Relaxed structures from a DFT study of the gas-phase protolysis Ir(cod)Cp + HCl → Ir(cod)Cl + CpH; cod: 1,5-cyclooctadiene

They can include metastable forms and fragments. Learned potentials proposed many of the starting structures.

The reactants' complex (13 C, 1 Cl, 18 H and 1 Ir atoms, singlet), relaxed in ωB97X-D3(BJ):
33
pbc="F F F"
Ir 0.436 -0.175 0.591
C -0.042 -1.428 -1.023
H 0.649 -2.278 -1.084
C 0.459 -0.179 -1.53
H 1.48 -0.206 -1.929
C -0.451 0.858 -2.197
H -1.268 0.34 -2.725
H 0.121 1.385 -2.975
C -1.003 1.874 -1.184
H -2.022 2.205 -1.461
H -0.376 2.778 -1.196
C -0.998 1.321 0.233
H -0.973 2.093 1.013
C -1.647 0.084 0.579
H -2.04 0.013 1.6
C -2.407 -0.747 -0.456
H -2.803 -0.086 -1.242
H -3.288 -1.206 0.019
C -1.506 -1.835 -1.053
H -1.817 -2.103 -2.08
H -1.601 -2.753 -0.451
C 0.954 -1.294 2.467
H 0.324 -2.068 2.902
C 2.01 -1.49 1.528
H 2.32 -2.445 1.105
C 2.62 -0.221 1.252
H 3.463 -0.048 0.584
C 1.933 0.772 2.004
H 2.165 1.835 2.024
C 0.875 0.117 2.726
H 0.18 0.601 3.411
Cl 2.525 2.603 -0.968
H 1.73 1.684 -0.485
